PBE0-D3(BJ)/SMD//B3LYP-D4 with no outer waters run on aqueous conversion of [Bi(C6H5O2)(H2O)6]²⁺ (distorted pentagonal bipyramidal, singlet, ligand bound by 1 phenolic O, protonated at phenolic O) to [Bi(C6H5O2)(H2O)4]²⁺ (pentagonal pyramidal, singlet, ligand bound by 1 phenolic O and 1 phenolic OH, protonated at coordinated phenolic O), balanced by liquid water; ligand, in any protonation state: catecholate (remark: not checked against measurements) finished: standard free energy change ΔG° at 25 °C = -11.3 kJ mol⁻¹